Relaxed structures from a DFT study of these cases:
- an O vacancy with added H near the interface of SiO2 on Si(001)
- an O vacancy near the interface of SiO2 on Si(001)

They can include metastable forms and reference structures, such as a clean host or a free molecule. Learned potentials proposed many of the starting structures, and made any amorphous part.

A periodic cell (H7O85Si166, charge +1), relaxed in r2SCAN:
258
Lattice="12.1738 0 0 0 12.1738 0 -0.3008 0.1299 29.8115" pbc="T T T"
O 5.978 6.079 0.094
Si 9.358 11.257 0.107
O 3.82 1.4 0.191
Si 2.464 8.963 0.411
Si 2.272 0.928 0.525
O 10.42 10.102 0.478
Si 4.492 5.561 0.638
Si 11.735 7.687 0.634
Si 7.113 10.572 0.624
Si 5.299 1.936 0.68
Si 11.91 3.917 0.731
Si 7.466 6.628 0.665
Si 9.562 3.296 0.89
O 9.867 0.324 0.993
Si 2.323 10.992 1.685
Si 3.519 7.345 1.823
Si 6.114 0.09 1.916
Si 1.117 2.433 1.938
Si 7.203 8.595 1.93
Si 10.908 9.44 1.923
Si 8.413 4.974 2.032
Si 12.101 5.875 1.984
Si 4.823 3.739 2.065
Si 9.657 1.402 2.213
Si 4.175 11.566 3.147
Si 5.325 8.01 3.242
Si 0.513 10.421 3.168
Si 2.918 3.137 3.311
Si 1.764 6.642 3.261
Si 9.039 9.095 3.332
Si 7.803 0.69 3.433
Si 11.58 1.78 3.443
Si 6.642 4.286 3.409
Si 10.246 5.556 3.389
Si 1.119 8.549 4.547
Si 3.538 1.218 4.568
Si 5.984 6.176 4.645
Si 4.746 9.804 4.632
Si 10.868 3.674 4.693
Si 2.356 4.912 4.722
Si 8.434 10.96 4.674
Si 12.115 12.11 4.728
Si 7.196 2.48 4.79
Si 9.643 7.342 4.763
Si 1.77 0.602 6.027
Si 5.322 1.831 6.028
Si 0.511 4.299 6.05
Si 4.191 5.523 6.043
Si 11.513 7.968 6.023
Si 2.923 9.152 5.979
Si 6.586 10.365 6.019
Si 9.055 3.066 6.083
Si 7.791 6.73 6.063
Si 10.251 11.553 6.057
Si 9.649 1.222 7.41
Si 1.125 2.446 7.377
Si 4.758 3.671 7.39
Si 8.414 4.895 7.419
Si 12.085 6.128 7.394
Si 3.552 7.345 7.386
Si 7.19 8.55 7.416
Si 10.868 9.747 7.43
Si 2.342 10.954 7.394
Si 5.969 12.188 7.389
Si 7.801 0.628 8.751
Si 11.476 1.844 8.756
Si 2.935 3.071 8.75
Si 6.582 4.263 8.766
Si 10.254 5.513 8.755
Si 1.733 6.716 8.756
Si 5.374 7.925 8.777
Si 9.027 9.131 8.78
Si 0.518 10.373 8.78
Si 4.155 11.562 8.762
Si 3.533 1.237 10.103
Si 7.202 2.451 10.13
Si 10.875 3.682 10.115
Si 2.341 4.89 10.124
Si 5.968 6.079 10.147
Si 9.618 7.291 10.148
Si 1.104 8.522 10.124
Si 4.765 9.747 10.13
Si 8.41 10.977 10.111
Si -0.098 12.21 10.132
Si 1.719 0.652 11.5
Si 5.353 1.842 11.465
Si 9.04 3.089 11.474
Si 0.537 4.264 11.493
Si 4.138 5.488 11.528
Si 7.799 6.66 11.525
Si 11.452 7.892 11.491
Si 2.936 9.114 11.47
Si 6.588 10.369 11.479
Si 10.234 11.592 11.467
Si 9.655 1.271 12.813
Si 7.168 8.521 12.817
Si 10.805 9.735 12.796
Si 2.305 10.946 12.778
Si 5.961 12.206 12.827
Si 1.148 2.473 12.918
Si 4.743 3.636 12.87
Si 8.427 4.843 12.94
Si -0.079 6.063 12.862
Si 3.522 7.324 12.893
Si 7.803 0.725 14.14
Si 0.478 10.309 14.106
Si 4.111 11.538 14.138
Si 11.455 1.858 14.225
Si 5.374 7.935 14.221
Si 8.971 9.146 14.159
Si 2.988 3.031 14.335
Si 6.534 4.223 14.267
Si 10.32 5.444 14.269
Si 1.703 6.691 14.273
Si 8.349 11.052 15.425
Si -0.118 12.131 15.442
Si 9.695 7.349 15.51
Si 3.553 1.094 15.631
Si 5.984 6.112 15.57
Si 1.028 8.542 15.578
Si 4.744 9.766 15.559
Si 7.097 2.388 15.693
Si 10.868 3.594 15.722
Si 2.418 4.917 15.674
Si 10.248 11.422 16.723
Si 1.759 0.099 16.829
Si 7.96 6.494 16.771
Si 2.805 9.354 16.84
Si 6.425 10.906 16.754
Si 11.24 8.452 16.922
Si 5.527 1.03 16.955
Si 8.793 3.445 16.953
Si 0.594 4.285 17.002
Si 4.261 5.563 17.061
O 8.393 4.997 17.338
O 10.683 9.941 17.266
O 2.304 10.821 17.359
O 0.008 5.62 17.71
H 4.706 4.343 17.803
H 10.003 0.128 17.902
O 7.834 7.548 18.02
O 6.896 10.133 18.143
O 1.287 0.776 18.242
O 1.153 3.373 18.245
O 3.043 8.435 18.195
O 8.801 2.689 18.45
O 11.391 7.901 18.453
Si 4.12 7.313 18.676
Si 7.01 8.673 18.827
Si 11.61 6.402 18.999
O 5.512 8.095 19.002
Si 1.655 2.094 19.075
Si 4.678 1.316 19.164
O 3.264 2.143 19.324
H 10.347 5.827 19.468
O 4.465 11.998 19.804
Si 9.015 3.087 19.972
O 5.77 2.105 20.13
O 0.539 6.389 20.176
O 3.687 6.738 20.16
O 7.812 8.896 20.217
O 10.567 3.116 20.339
O 8.288 4.43 20.427
O 0.825 2.01 20.48
H 2.231 11.024 20.548
O 6.036 5.718 20.759
O 8.245 1.805 21.003
Si 3.565 11.374 21.026
H 2.409 8.113 21.138
O 8.483 11.329 21.127
O 10.692 0.737 21.205
Si 11.566 2.137 21.177
Si 4.678 6.364 21.395
Si 6.553 2.096 21.519
Si 7.206 4.941 21.525
Si 8.102 9.775 21.531
Si 9.182 0.468 21.689
Si 0.606 6.968 21.68
O 4.284 10.074 21.662
O 1.772 8.072 21.857
O 11.354 7.645 22.032
O 3.465 0.341 22.177
O 6.668 3.546 22.187
O 5.091 7.676 22.229
O 4.019 5.223 22.325
O 9.347 9.243 22.39
O 6.772 9.77 22.425
O 5.99 1.038 22.592
O 0.832 5.685 22.639
Si 5.259 9.232 22.628
O 11.708 2.732 22.66
O 7.776 5.881 22.692
O 4.041 2.667 23.143
Si 4.434 1.109 23.203
O 9.964 4.659 23.19
Si 10.425 8.317 23.153
O 8.994 0.677 23.261
Si 3.915 4.21 23.584
Si 10.985 3.588 23.839
Si 8.932 5.739 23.828
O 9.654 7.166 24.005
Si 1.128 5.296 24.17
O 11.327 9.182 24.181
O 4.962 9.431 24.21
O 2.465 4.409 24.253
O 11.295 0.302 24.425
Si 9.857 1.008 24.611
O 4.305 0.438 24.67
O 10.09 2.597 24.744
O -0.079 4.352 24.715
O 5.06 4.526 24.685
O 1.719 12.031 24.908
O 1.229 6.646 25.029
O 4.808 7.063 25.143
O 8.354 5.203 25.226
Si 5.436 8.516 25.473
O 7.066 8.504 25.597
Si 0.24 12.187 25.561
Si 3.106 0.112 25.732
Si 11.2 9.392 25.795
O 9.074 0.482 25.886
Si 4.94 5.63 25.872
O 9.604 9.436 26.047
O -0.23 10.776 26.24
O 0.332 1.335 26.529
Si 1.146 7.378 26.471
O 2.28 8.528 26.504
O 11.885 8.139 26.576
Si 8.093 9.281 26.598
O 2.927 1.413 26.688
Si 7.75 5.107 26.728
O 3.652 5.255 26.744
O 3.305 11.013 26.697
O 6.269 5.752 26.769
O 7.476 10.773 26.768
O 4.83 8.995 26.897
O 7.488 3.571 27.146
Si 8.282 12.114 27.176
Si 3.328 9.497 27.263
Si 1.575 1.933 27.438
O 1.752 3.553 27.601
O 1.377 6.215 27.593
O 7.274 1.061 27.729
O 8.742 5.908 27.727
Si 2.471 5.012 27.814
O 8.198 8.501 28.004
O 9.323 11.733 28.348
Si 7.291 2.543 28.381
Si 8.747 7.173 28.782
O 3.014 9.416 28.846
O 1.292 1.197 28.852
H -0.166 4.286 29.132
O 5.895 2.631 29.215
H 6.033 10.484 29.187
O 8.565 2.821 29.328
O 3.168 5.16 29.265
O 10.277 7.435 29.31
O 0.672 8.466 29.808

A periodic cell (H7O85Si166, net moment 1 μB), relaxed in r2SCAN:
258
Lattice="12.1738 0 0 0 12.1738 0 -0.3008 0.1299 29.8115" pbc="T T T"
O 5.986 6.072 0.095
Si 9.364 11.253 0.109
O 3.816 1.391 0.2
Si 2.471 8.955 0.409
Si 2.266 0.928 0.54
O 10.421 10.092 0.473
Si 4.499 5.559 0.644
Si 11.741 7.683 0.63
Si 7.119 10.57 0.627
Si 5.293 1.921 0.698
Si 11.914 3.908 0.731
Si 7.471 6.62 0.676
Si 9.566 3.287 0.89
O 9.884 0.315 0.997
Si 2.326 10.986 1.681
Si 3.526 7.343 1.826
Si 6.117 0.08 1.925
Si 7.209 8.592 1.931
Si 10.914 9.435 1.92
Si 1.121 2.434 1.95
Si 8.42 4.966 2.036
Si 12.108 5.87 1.978
Si 4.827 3.736 2.068
Si 9.665 1.396 2.213
Si 4.176 11.559 3.147
Si 5.332 8.008 3.242
Si 0.518 10.418 3.163
Si 2.925 3.138 3.315
Si 1.769 6.64 3.256
Si 9.046 9.091 3.328
Si 7.811 0.686 3.432
Si 11.584 1.781 3.447
Si 6.648 4.282 3.411
Si 10.255 5.553 3.386
Si 1.126 8.546 4.542
Si 3.548 1.217 4.564
Si 5.994 6.175 4.645
Si 4.753 9.801 4.631
Si 10.88 3.675 4.695
Si 2.366 4.915 4.722
Si 8.444 10.957 4.671
Si -0.048 12.108 4.723
Si 7.207 2.478 4.789
Si 9.653 7.34 4.76
Si 1.781 0.605 6.019
Si 5.335 1.827 6.023
Si 4.202 5.523 6.042
Si 11.523 7.966 6.02
Si 2.93 9.149 5.974
Si 6.596 10.362 6.013
Si 9.066 3.067 6.081
Si 0.525 4.301 6.05
Si 7.801 6.728 6.061
Si 10.263 11.551 6.05
Si 9.667 1.221 7.401
Si 1.144 2.449 7.371
Si 4.773 3.668 7.381
Si 8.427 4.896 7.415
Si -0.074 6.13 7.392
Si 3.564 7.348 7.378
Si 7.2 8.551 7.408
Si 10.879 9.748 7.422
Si 2.356 10.959 7.379
Si 5.986 12.186 7.379
Si 7.819 0.626 8.738
Si 11.494 1.848 8.746
Si 2.956 3.066 8.748
Si 4.169 11.563 8.748
Si 6.595 4.262 8.759
Si 10.269 5.512 8.751
Si 1.75 6.717 8.751
Si 5.384 7.93 8.77
Si 9.038 9.132 8.771
Si 0.533 10.383 8.762
Si 3.558 1.23 10.102
Si 7.223 2.447 10.118
Si 10.894 3.683 10.108
Si 2.367 4.889 10.118
Si 5.978 6.082 10.137
Si 9.633 7.294 10.137
Si 1.124 8.537 10.103
Si 4.776 9.756 10.124
Si 8.427 10.979 10.103
Si -0.076 12.216 10.121
Si 10.254 11.604 11.448
Si 1.745 0.639 11.493
Si 5.386 1.833 11.458
Si 9.056 3.085 11.46
Si 0.563 4.257 11.476
Si 4.162 5.484 11.529
Si 7.806 6.666 11.505
Si 11.475 7.911 11.459
Si 2.947 9.122 11.462
Si 6.6 10.385 11.467
Si 9.669 1.27 12.807
Si -0.036 6.087 12.81
Si 7.17 8.531 12.787
Si 10.831 9.752 12.772
Si 2.323 10.94 12.793
Si 5.992 12.211 12.841
Si 1.184 2.463 12.899
Si 4.79 3.626 12.858
Si 8.438 4.847 12.91
Si 3.533 7.33 12.878
Si 8.973 9.195 14.107
Si 0.485 10.297 14.123
Si 4.136 11.537 14.149
Si 7.834 0.732 14.174
Si 11.491 1.839 14.197
Si 10.349 5.487 14.179
Si 5.379 7.954 14.199
Si 3.038 2.995 14.312
Si 6.574 4.211 14.28
Si 1.723 6.682 14.27
Si 9.685 7.386 15.405
Si 5.983 6.126 15.527
Si 8.367 11.048 15.451
Si -0.108 12.122 15.458
Si 10.915 3.651 15.587
Si 2.492 4.887 15.626
Si 1.031 8.514 15.602
Si 4.767 9.766 15.572
Si 3.583 1.087 15.651
Si 7.144 2.386 15.752
Si 7.952 6.575 16.679
Si 1.775 0.078 16.835
Si 8.899 3.552 16.847
Si 2.823 9.338 16.841
Si 6.439 10.913 16.79
Si 10.268 11.401 16.755
Si 0.659 4.221 16.885
Si 11.184 8.429 16.873
Si 5.548 1.033 17.005
Si 4.301 5.549 17.048
O 8.43 5.093 17.247
O 10.712 9.918 17.322
O 2.318 10.799 17.369
O 0.192 5.635 17.606
H 4.776 4.338 17.785
H 10.017 0.105 17.93
O 7.865 7.601 17.954
O 1.051 3.32 18.195
O 3.064 8.406 18.192
O 6.902 10.151 18.192
O 1.274 0.733 18.25
O 9.27 3.067 18.41
O 11.154 7.738 18.407
Si 4.155 7.295 18.664
Si 11.652 6.302 18.837
Si 7.041 8.673 18.834
H 10.309 5.39 18.995
O 5.548 8.069 18.991
Si 1.611 2.076 19.056
Si 4.635 1.349 19.199
O 3.217 2.186 19.255
Si 9.62 4.047 19.616
O 4.371 12.03 19.824
O 5.64 2.163 20.192
O 0.187 6.164 20.233
O 3.713 6.725 20.155
O 7.851 8.82 20.229
O 8.447 4.742 20.415
O 0.82 2.012 20.475
O 10.824 3.49 20.466
H 2.14 11.067 20.583
O 6.083 5.75 20.787
H 2.374 7.792 20.968
O 10.598 0.939 21.112
O 8.03 1.513 21.055
O 8.74 11.175 21.114
Si 3.475 11.417 21.056
Si 11.573 2.235 21.191
Si 4.719 6.384 21.402
Si 6.572 2.054 21.503
Si 7.282 4.978 21.528
O 1.619 8.017 21.528
Si 8.123 9.736 21.535
Si 9.128 0.471 21.637
Si 0.459 6.918 21.661
O 4.184 10.109 21.695
O 6.79 3.55 22.093
O 11.271 7.658 22.07
O 3.379 0.383 22.207
O 5.091 7.729 22.201
O 4.03 5.268 22.34
O 6.712 9.887 22.297
O 5.897 1.112 22.641
O 9.179 9.08 22.55
Si 5.239 9.294 22.592
O 11.774 2.708 22.717
O 0.788 5.699 22.658
O 7.795 5.89 22.755
O 9.049 0.563 23.249
Si 4.366 1.16 23.215
O 3.931 2.711 23.168
O 9.969 4.612 23.209
Si 10.37 8.272 23.254
Si 3.891 4.252 23.596
Si 10.995 3.546 23.868
Si 8.948 5.683 23.88
O 9.724 7.072 24.138
Si 1.085 5.327 24.199
O 11.298 9.173 24.228
O 4.997 9.454 24.191
O 2.458 4.507 24.283
O 11.319 0.271 24.444
Si 9.861 0.95 24.588
O 4.27 0.475 24.684
O 10.093 2.543 24.746
O 5.053 4.532 24.691
O -0.094 4.353 24.75
O 1.157 6.691 25.037
O 1.718 12.013 24.956
O 4.814 7.073 25.117
O 8.359 5.122 25.259
Si 5.447 8.524 25.449
O 7.075 8.504 25.591
Si 0.24 12.186 25.598
Si 3.106 0.122 25.762
Si 11.189 9.406 25.843
O 9.078 0.443 25.879
Si 4.945 5.648 25.866
O 9.595 9.445 26.091
O -0.236 10.783 26.292
O 0.33 1.348 26.548
Si 1.131 7.401 26.492
O 2.276 8.544 26.499
O 11.877 8.163 26.637
Si 8.079 9.276 26.617
O 2.924 1.416 26.725
O 3.33 11.021 26.723
Si 7.738 5.092 26.753
O 3.662 5.287 26.753
O 6.275 5.777 26.76
O 7.457 10.763 26.796
O 4.833 8.988 26.876
O 7.44 3.571 27.182
Si 8.283 12.103 27.174
Si 3.34 9.497 27.261
Si 1.57 1.947 27.457
O 1.757 3.569 27.602
O 1.383 6.228 27.596
O 7.277 1.052 27.726
O 8.739 5.892 27.744
Si 2.478 5.026 27.817
O 8.174 8.48 28.015
O 9.324 11.73 28.35
Si 7.283 2.523 28.399
Si 8.745 7.162 28.794
O 3.031 9.395 28.844
O 1.277 1.221 28.874
H -0.16 4.272 29.132
O 5.89 2.604 29.233
H 6.037 10.486 29.19
O 8.564 2.804 29.333
O 3.172 5.165 29.269
O 10.279 7.433 29.307
O 0.679 8.46 29.8

A periodic cell (H7O85Si166, net moment 1 μB), relaxed in r2SCAN:
258
Lattice="12.1738 0 0 0 12.1738 0 -0.3008 0.1299 29.8115" pbc="T T T"
O 5.975 6.073 0.094
Si 9.358 11.25 0.101
O 3.818 1.395 0.196
Si 2.465 8.947 0.395
Si 2.269 0.927 0.529
O 10.417 10.091 0.472
Si 4.489 5.553 0.634
Si 11.729 7.68 0.628
Si 7.114 10.567 0.618
Si 5.301 1.928 0.673
Si 11.911 3.911 0.724
Si 7.464 6.617 0.662
Si 9.563 3.286 0.882
O 9.873 0.307 1.002
Si 2.326 10.984 1.67
Si 3.518 7.34 1.819
Si 6.115 0.085 1.91
Si 1.117 2.434 1.94
Si 7.203 8.59 1.922
Si 10.907 9.435 1.917
Si 8.414 4.965 2.027
Si 12.101 5.87 1.977
Si 4.827 3.734 2.059
Si 9.659 1.397 2.209
Si 4.174 11.565 3.137
Si 5.325 8.011 3.234
Si 0.514 10.421 3.156
Si 2.92 3.141 3.305
Si 1.762 6.642 3.254
Si 9.037 9.096 3.324
Si 7.802 0.691 3.426
Si 11.58 1.784 3.44
Si 6.642 4.285 3.404
Si 10.245 5.556 3.38
Si 1.119 8.552 4.536
Si 3.539 1.22 4.556
Si 5.987 6.18 4.635
Si 4.747 9.807 4.622
Si 10.868 3.678 4.687
Si 2.359 4.916 4.715
Si 8.434 10.963 4.665
Si 12.117 12.111 4.718
Si 7.197 2.482 4.784
Si 9.644 7.345 4.753
Si 1.771 0.61 6.014
Si 5.322 1.836 6.017
Si 0.512 4.307 6.04
Si 4.193 5.531 6.032
Si 11.513 7.975 6.013
Si 2.923 9.159 5.967
Si 6.586 10.371 6.008
Si 10.251 11.559 6.045
Si 9.055 3.073 6.075
Si 7.792 6.737 6.054
Si 9.651 1.23 7.4
Si 1.127 2.455 7.363
Si 4.762 3.679 7.377
Si 8.415 4.903 7.41
Si 12.087 6.137 7.383
Si 3.555 7.354 7.373
Si 7.192 8.559 7.405
Si 10.867 9.757 7.417
Si 2.345 10.965 7.38
Si 5.971 12.196 7.378
Si 7.8 0.643 8.74
Si 11.478 1.857 8.743
Si 2.938 3.084 8.733
Si 10.256 5.524 8.744
Si 1.737 6.729 8.742
Si 4.157 11.573 8.749
Si 6.584 4.273 8.756
Si 5.375 7.936 8.764
Si 9.028 9.146 8.769
Si 0.517 10.393 8.761
Si -0.092 0.053 10.12
Si 3.538 1.252 10.085
Si 7.202 2.464 10.124
Si 10.878 3.694 10.103
Si 2.347 4.903 10.108
Si 5.969 6.091 10.134
Si 9.618 7.304 10.133
Si 1.106 8.544 10.099
Si 4.768 9.759 10.115
Si 8.414 10.996 10.1
Si 2.933 9.135 11.447
Si 1.728 0.673 11.483
Si 5.349 1.857 11.457
Si 9.042 3.106 11.465
Si 0.544 4.28 11.474
Si 4.142 5.498 11.516
Si 7.799 6.675 11.51
Si 11.456 7.918 11.463
Si 6.591 10.386 11.463
Si 10.237 11.622 11.456
Si 9.66 1.299 12.816
Si -0.07 6.091 12.825
Si 7.175 8.541 12.799
Si 10.807 9.76 12.77
Si 2.32 10.971 12.759
Si 5.961 12.219 12.812
Si 1.16 2.493 12.902
Si 4.741 3.649 12.869
Si 8.425 4.861 12.926
Si 3.516 7.343 12.863
Si 7.795 0.742 14.126
Si 8.98 9.177 14.14
Si 0.482 10.344 14.067
Si 4.119 11.555 14.138
Si 11.47 1.908 14.216
Si 10.33 5.491 14.225
Si 1.707 6.701 14.248
Si 5.362 7.967 14.181
Si 2.984 3.046 14.344
Si 6.537 4.226 14.262
Si 8.345 11.074 15.409
Si -0.114 12.161 15.41
Si 5.955 6.143 15.509
Si 9.712 7.383 15.484
Si 1.046 8.572 15.521
Si 3.564 1.104 15.639
Si 4.76 9.778 15.556
Si 7.094 2.38 15.698
Si 10.878 3.677 15.686
Si 2.4 4.938 15.683
Si 7.929 6.542 16.683
Si 10.248 11.464 16.692
Si 1.758 0.092 16.808
Si 2.816 9.344 16.82
Si 6.439 10.917 16.769
Si 8.812 3.474 16.884
Si 11.277 8.499 16.874
Si 5.527 1.034 16.991
Si 0.575 4.336 17.045
Si 4.267 5.577 17.033
O 8.302 5.021 17.187
O 10.683 9.973 17.204
O 2.304 10.811 17.326
H 4.732 4.338 17.729
O 0.08 5.655 17.849
H 10.007 0.168 17.868
O 7.825 7.565 17.951
O 6.923 10.14 18.149
O 1.251 0.742 18.213
O 1.107 3.326 18.209
O 3.033 8.409 18.162
O 8.982 2.866 18.409
O 11.537 8.013 18.408
Si 4.122 7.302 18.668
Si 7.015 8.662 18.811
O 5.505 8.114 18.947
Si 1.612 2.057 19.06
Si 11.803 6.583 19.09
Si 4.65 1.321 19.209
O 3.221 2.127 19.264
Si 9.598 3.994 19.451
H 10.565 6.123 19.736
O 4.404 11.983 19.81
O 3.743 6.687 20.132
O 5.652 2.119 20.202
O 0.794 6.676 20.202
O 7.816 8.795 20.205
O 10.757 3.328 20.352
O 8.441 4.617 20.396
O 0.817 1.945 20.465
H 2.19 10.999 20.584
O 6.091 5.705 20.766
Si 3.527 11.374 21.05
O 10.613 0.823 21.122
O 8.038 1.473 21.083
Si 11.537 2.164 21.136
O 8.712 11.132 21.085
Si 4.726 6.342 21.38
Si 6.59 2.033 21.518
Si 7.305 4.927 21.487
Si 8.139 9.683 21.516
Si 9.127 0.412 21.632
H 2.317 8.649 21.656
O 4.215 10.047 21.68
Si 0.74 7.04 21.777
O 11.479 7.746 22.047
O 6.77 3.526 22.113
O 3.409 0.327 22.205
O 5.134 7.673 22.194
O 1.987 7.958 22.235
O 4.041 5.224 22.324
O 6.755 9.816 22.334
O 9.257 9.019 22.455
O 0.806 5.669 22.632
Si 5.274 9.228 22.591
O 5.908 1.082 22.653
O 11.753 2.66 22.658
O 7.814 5.865 22.712
O 9.047 0.469 23.25
Si 4.379 1.129 23.216
O 3.92 2.67 23.168
O 9.97 4.566 23.168
Si 10.464 8.258 23.187
Si 3.898 4.219 23.58
Si 10.992 3.497 23.811
Si 8.981 5.67 23.817
O 9.815 7.034 24.036
Si 1.087 5.276 24.171
O 11.302 9.185 24.223
O 4.998 9.414 24.184
O 2.473 4.482 24.286
O 11.324 0.238 24.442
Si 9.861 0.909 24.566
O 4.272 0.444 24.687
O 10.083 2.503 24.7
O -0.086 4.285 24.701
O 5.057 4.491 24.686
O 1.127 6.632 25.033
O 1.716 11.987 24.958
O 4.816 7.037 25.118
O 8.399 5.16 25.231
Si 5.444 8.489 25.444
O 7.072 8.481 25.597
Si 0.237 12.16 25.598
Si 11.187 9.388 25.835
Si 3.105 12.27 25.759
O 9.088 0.427 25.877
Si 4.954 5.609 25.854
O 9.594 9.42 26.094
O -0.239 10.762 26.305
O 0.328 1.325 26.547
Si 1.122 7.368 26.468
O 2.27 8.512 26.479
O 11.873 8.139 26.626
Si 8.076 9.264 26.611
O 2.924 1.389 26.728
Si 7.767 5.088 26.712
O 6.29 5.74 26.743
O 3.325 10.995 26.723
O 3.681 5.255 26.764
O 7.457 10.752 26.794
O 4.826 8.957 26.87
O 7.49 3.559 27.151
Si 3.33 9.465 27.242
Si 8.284 12.094 27.162
Si 1.568 1.929 27.445
O 1.758 3.55 27.601
O 1.389 6.211 27.592
O 7.28 1.045 27.721
O 8.745 5.888 27.734
Si 2.481 5.008 27.806
O 8.166 8.48 28.021
O 9.32 11.727 28.348
Si 7.295 2.524 28.372
Si 8.74 7.155 28.779
O 3.018 9.368 28.83
O 1.273 1.213 28.872
H -0.161 4.281 29.126
O 5.898 2.615 29.21
H 6.026 10.481 29.186
O 8.563 2.8 29.33
O 3.161 5.15 29.272
O 10.268 7.426 29.313
O 0.667 8.458 29.807
